Ca5Sb3 [P63/mcm] by r2SCAN+rVV10 → density 3.85 g/cm³, energy above competing phases 10 meV/atom, cohesive energy 3.62 eV/atom, states at Fermi level 0.10 per eV per atom
Cd4SSe2Te(110) surface [I-42m], against: CdTe by r2SCAN+rVV10 → semilocal ionisation energy 5.88 eV, semilocal electron affinity 4.80 eV
AgCuHgSnSe4 [I-4], (123) surface by r2SCAN+rVV10 → surface energy 0.52 J/m²
HgN3(10-1) surface [P21/c] by r2SCAN+rVV10 → surface energy 0.25 J/m²
Mn3Ir [P63/mmc] by r2SCAN, by a search for non-collinear orders → net moment with spins free to turn 0.00 μB per formula unit
CdHg4Se5 [I-4] by r²SCAN → density 7.39 g/cm³, energy above competing phases 7 meV/atom, cohesive energy 1.91 eV/atom, states at Fermi level 0.00 per eV per atom
ClGeO3Tb [C2/m] by HSE06 (remark: 4f levels left out) → theoretical band gap 5.94 eV
LaO9P3 [C2221] by an estimate of Ce³⁺'s light (r2SCAN+U ΔSCF and a learned potential's force constants, scaled to measurement) → estimated energy of Ce³⁺'s 5d-4f emission 4.15 eV
AsCaKTe3(100) surface [P21/c] by r2SCAN+rVV10 → surface energy 0.24 J/m²
Fe3Al2Ge [P63/mmc] by r2SCAN+rVV10 → density 6.27 g/cm³, energy above competing phases 41 meV/atom, cohesive energy 4.54 eV/atom, states at Fermi level 0.33 per eV per atom
Co15Ti2Y2(01-11) surface [R-3m] by r²SCAN → surface energy 2.23 J/m²
Ag2CdS2 [P21/c] by HSE06 → theoretical least direct gap 1.00 eV
Ir8La16Ni7O48Pb [P-1] by r2SCAN+U → formation energy -2.47 eV per atom
GaGe3La2Ni4 [P-4m2] by r²SCAN → density 7.77 g/cm³, energy above competing phases -17 meV/atom, cohesive energy 4.77 eV/atom, states at Fermi level 0.70 per eV per atom
Li4Ni3Sn(PO4)4 [Pm] by r2SCAN+U+rVV10 → formation energy -2.20 eV per atom
Y5Te7 [C2/m] by r²SCAN → volume 32.3 Å³ per atom